First-principles data

LaSnBi in Cmcm, No. 63 | r2SCAN+rVV10 | lanthanum 5d occupation number per atom 2.2 | occupied La 5d band center relative to the Fermi level -2.05 eV | lanthanum 4f occupation number per atom 0.1 | occupied La 4f band center relative to the Fermi level -1.34 eV | tin 5s occupation number per atom 1.4 | occupied Sn 5s band center relative to the Fermi level -7.12 eV